Compound  Symmetry  Method  Result
La2Ir2Ga  Immm  r2SCAN  bulk modulus 108 GPa
NiSi(BO$_{3}$)$_{2}$  R$\bar{3}$, rhombohedral  r2SCAN+U  C11 508 GPa; C12 140 GPa; C13 91.6 GPa; C33 284 GPa; C44 85.2 GPa; C14 20.6 GPa
NaZnScCl6  P-31c  r2SCAN+rVV10 shifted to the HSE06 gap  photon energy at which the direct absorption coefficient reaches 1 μm⁻¹ 5.36 eV; theoretical absorption edge offset above E$_{g}$ 0.03 eV; photon energy at which the direct absorption coefficient reaches 10 μm⁻¹ 5.45 eV; direct-transition absorption coefficient α(589 nm) 0.00 per μm; ideal solar cell efficiency for a 0.5 μm thick absorber with direct absorption only 0.0 %
Lu$_{2}$CoAl$_{3}$  P6$_{3}$/mmc, hexagonal  r2SCAN  DOS(E$_{F}$) 0.42 per eV per atom